Computed values

Within DFT-HSE06, Bi2ZnB2O7 (Pba2) is found to have a calculated smallest valence-to-conduction band separation at the same k-point of 3.98 eV.

Within vdW-DF3-opt2, B19 MoPt is found to have an atomic volume of 15.1 Å³/atom.